Calculations on the gas-phase ion-pair formation e⁻ + Mo(CO)2(PH3) → Mo(CO)(PH3)⁻ (rearranged) + CO⁺ + e⁻ with ωB97M-V//ωB97X-D3(BJ) (remark: not checked against measurements) yield a 0 K thermochemical threshold energy of 14.31 eV.

With B2GP-PLYP-D3(BJ)//ωB97X-D3(BJ), we obtain for the gas-phase dissociative ionization e⁻ + YMeCl2 → YCl2⁺ + CH3 + 2 e⁻ (remark: not checked against measurements) a 0 K thermochemical threshold energy of 9.41 eV.

With ωB97M-V//ωB97X-D3(BJ), we obtain for ion-pair production in the gas phase (e + WCl3(OH) → WCl3⁺ + OH⁻ + e) (remark: not checked against measurements; a ground state's spin is unsure) a 0 K thermochemical threshold energy of 10.77 eV.

With B2GP-PLYP-D3(BJ)//ωB97X-D3(BJ), we obtain for the gas-phase dissociative ionization e⁻ + Ge(dmamp)2 → Ge(dmamp)⁺ + dmamp + 2 e⁻ (dmamp: 1-dimethylamino-2-methyl-2-propoxo) (remark: not checked against measurements) a 0 K thermochemical threshold energy of 9.38 eV.

Calculations on the gas-phase dissociative ionization e⁻ + Ir(CO)(NO) → Ir(CO) + NO⁺ + 2 e⁻ with r²SCAN-D4//ωB97X-D3(BJ) (remark: not checked against measurements) yield a 0 K thermochemical threshold energy of 12.62 eV.

With CCSD(T)//ωB97X-D3(BJ), we obtain for the I⁺ + Sc + 2e⁻ channel in the electron ionization of gas-phase ScI (remark: not checked against measurements; includes a large, rough spin-orbit shift; a ground state's spin is unsure) a 0 K thermochemical threshold energy of 13.11 eV.

Calculations on the gas-phase electron–YCl2I collision process yielding the YCl2⁺ fragment ion, a neutral I atom and 2 free electrons with r²SCAN-D4//ωB97X-D3(BJ) (remark: not checked against measurements) yield a 0 K thermochemical threshold energy of 10.40 eV.

With CCSD(T)//ωB97X-D3(BJ), we obtain for the gas-phase dissociative electron attachment e⁻ + Al(SiMe3)Cl2 → Al(SiMe3)Cl + Cl⁻ (remark: not checked against measurements) a 0 K thermochemical threshold energy of 1.51 eV.